NbN on nitride planes Al·Al·Al·Ga·Al·Al·Ga·Al·Al·Ga·Al on GaN at +0% strain, In in channel plane 4 was studied in GGA-PBEsol (remark: planes in order from the GaN), where its sheet carrier concentration equals 16.3 10¹²/cm², its φb,mean equals 1.34 eV, its minimum intralayer buckling δ_min of the nitride planes equals 0.56 Å, its depth of the two-dimensional electron system (2DES) equals 7.68 Å and its intersubband energy separation ΔE equals 0.992 eV.